Simulation summary

Ac2BiTe (R-3m), (10-14) surface by r2SCAN -> adsorption energy of H by the try's functional 0.05 eV, adsorption energy of CO by the try's functional -0.63 eV, adsorption energy of H less that of CO by the try's functional 0.68 eV